Calculated properties

Compound, System, Method, Remark, Δ_rG(25 °C) [kJ/mol]
the aqueous reaction HF + GeH2(SiH3)2 → GeHF(SiH3)2 + H2, "undissociated molecules at 1 mol/L in pure water, no explicit solvent", DLPNO-CCSD(T)/CBS//B3LYP-D4 plus ωB97M-V/SMD solvation, checked against only a few measurements; the continuum hydrates HF too weakly, -12.2